DFT results

YCo3B2 (space group No. 191) by r²SCAN => incompressibility 206 GPa
CoSbO3 (space group P21/c) by r2SCAN+U+rVV10 => calculated direct gap Eg^dir 2.02 eV
AuCrSnTe5 (space group No. 8) by r2SCAN+rVV10 => volume per atom 30.7 Å³ per atom
PtInS4 (space group P3) by r2SCAN+rVV10 => calculated density 5.37 g/cm3, energy relative to competing phases 43 meV atom⁻¹
NiBSb2 (space group No. 139) by r2SCAN+rVV10 => formation energy per atom 0.10 eV/atom
LaMoN3 (space group No. 8) by r²SCAN => magnetization M 0.00 Bohr magnetons per atom
Ti2Fe3Al (space group P63/mmc), (20-21) surface by r²SCAN => surface formation energy 2.49 J m-2
Ba2(SO5)(SO3) (space group Pm) by HSE => calculated direct gap Eg^dir 5.21 eV, calculated band gap with SOC 5.11 eV
alpha-SrCr2O4 by r2SCAN+U => magnetization M 0.00 Bohr magnetons per atom
Nb2SiC (space group No. 194) by r²SCAN => volume per atom 13.9 Å³ per atom
CaZr5C3 (space group No. 12) by r²SCAN (remark: the magnetic order is undecided) => magnetization M 0.01 Bohr magnetons per atom
MgZnS2 (space group No. 122) by r²SCAN => formation energy per atom -1.30 eV/atom
BaNiTeO6 (space group No. 149) by r2SCAN+U => formation energy per atom -1.64 eV/atom
KGeSe3 (space group Cc) by r²SCAN => volume per atom 30.9 Å³ per atom
CuMgOF2 (space group P2/m) by r²SCAN => volume per atom 10.7 Å³ per atom
Pt4Si (space group No. 68) by r²SCAN => volume per atom 15.8 Å³ per atom